DFT results

## InPS3Se (P1)
PET-OMAD-S+D3(BJ) (machine-learned potential) results
mean atomic volume: 22.9 Å^3/atom

## CdHg3S4 (P-43m)
mBJ results
computed electronic band gap: 1.09 eV